formula; space group; case; theory; remark; result
Si–H bond-breaking reaction of SiF₃-H with water in the aqueous phase; -; 3 further explicit waters, in pure water, associative path; r2SCAN-D4/SMD//B3LYP-D4; "this method missed its lab check; the change with temperature is unreliable"; "log10 of the Eyring rate constant per bond (s⁻¹) in pure water at 80 °C 5.6; log10 of the Eyring rate constant per bond (s⁻¹) in pure water at 160 °C 5.5"
Hf(NMe2)4 adsorbed on hydroxylated anatase TiO2(001), with 4.7 terminal OH per nm²; -; coverage 0.78 per nm², intact; ωB97M-V//r2SCAN+rVV10; "not checked against measurements; the real surface's reconstruction is left out; at best metastable, as a reacted form is lower in r2SCAN+rVV10"; adsorption energy, defined as E(adsorbate/surface) − E(surface) − E(free adsorbate) -2.27 eV
gas-phase dissociative electron attachment e⁻ + AlF3(OMe2) → AlF2(OMe2) + F⁻; -; -; r2SCAN-D4//ωB97X-D3(BJ); not checked against measurements; thermochemical onset at 0 K 3.70 eV
bare monoclinic HfO2(001); -; C atom (bonded to H and 2 C) of intact adsorbed acetylacetone (enol), coverage 0.95 per nm²; PBEsol ΔSCF on r2SCAN+rVV10 geometries; "not checked against measurements; the surface is metastable, as it has a lower form; at best metastable, as a reacted form is lower; a bond of the surface opens"; C 1s core-electron binding energy shift (ΔCEBE) from the C whose bonded neighbours are H and 2 C in gas-phase H(acac) -0.71 eV
cubic NaCl (table salt); Fm3̄m; cleavage fracture on (110) planes, with a stepped cut in a cell of 5.60 × 7.92 Å; HSE06 on r2SCAN geometries; not checked against measurements; Griffith work of fracture after relaxation (both fracture surfaces together, lowest-energy structure identified by r2SCAN) 0.510 J/m^2
beta-trisilicon tetranitride; P6₃/m; B_Si–C_Si complex, charge 0, spin 1/2, about C1 symmetry, nucleus: B with 4 N at 1.56 to 1.80 Å, part of the defect, 4.08 Å from the atom with the most spin; r2SCAN on HSE06 geometries; -; "¹¹B quadrupolar coupling constant CQ 1.60 MHz; Voronoi spin population of the atom 0.000 electrons"
wurtzite beryllia; -; point defect Ge_Be, neutral, 1e20 defects/cm³; r2SCAN + T-matrix and Boltzmann transport; this method missed its lab check; "average phonon-defect scattering rate at 3 THz due to the mass difference only 4.4 ns⁻¹; average phonon-defect scattering rate at 4 THz due to the mass difference only 27 ns⁻¹; average phonon-defect scattering rate at 6 THz due to the mass difference only 390 ns⁻¹; average phonon-defect scattering rate at 8 THz due to the mass difference only 94 ns⁻¹; average phonon-defect scattering rate at 12 THz due to the mass difference only 51 ns⁻¹; average phonon-defect scattering rate at 16 THz due to the mass difference only 64 ns⁻¹"
gas-phase reaction SCl2 → SCl + Cl; -; -; a collision-limit estimate on PBE0-D3(BJ); not checked against measurements; "log10 of the upper limit to the high-pressure-limit rate constant (s⁻¹) at 200 °C -12.1; log10 of the upper limit to the high-pressure-limit rate constant (s⁻¹) at 300 °C -7.1; log10 of the upper limit to the high-pressure-limit rate constant (s⁻¹) at 400 °C -3.7"
the reaction IrF* → Ir* + F* on Ir(111) precovered with 2.9 I per nm²; -; 1.03 nm² cell; RPBE//rev-vdW-DF2; this method puts whole depositions too far uphill; ΔE_rxn (species adsorbed separately) 0.86 eV
bare TiN (100) substrate; -; "C atom (bonded to 3 H and N; one of 4 alike) of intact adsorbed SiMe2(NMe2)2, coverage 0.86 per nm²"; r2SCAN ΔSCF on r2SCAN+rVV10 geometries; not checked against measurements; initial-state part of the C 1s shift (relative to C bonded to 3 H and N in gaseous SiMe2(NMe2)2, after adding the adsorbate-free surface's work function) 1.01 eV
amorphous InGaZnO₄ quenched at 3 K/ps; -; "O atom (neighbours In at 2.02 Å (which has 5 O), In at 2.05 Å (5 O), In at 2.17 Å (5 O); 2.24 Å from the defect) at an O vacancy (charge +2; the missing O was bonded to 3 In; nearest metals In at 2.3 Å, In at 2.6 Å, In at 2.7 Å, Ga at 2.8 Å and Ga at 3.1 Å), 1 eV broadening, energy scale calibrated to ZnO's measured peak"; r2SCAN with half a core hole; "not checked against measurements; a learned potential made the glass"; "absolute height of the 1st of 3 peaks in the oxygen K-edge absorption spectrum 0.87 Mb; maximum cross-section σ_max of O K-edge absorption peak 2 of 3 0.88 Mb; O K-edge absorption cross section at the 3rd of 3 peaks 0.87 Mb"
gas-phase dissociation Hf(OMe)4(OH2) → Hf(OMe)3(OH2) + OCH3; -; -; r2SCAN-D4//ωB97X-D3(BJ); not checked against measurements; energy required to break the bond at T = 0 K 4.92 eV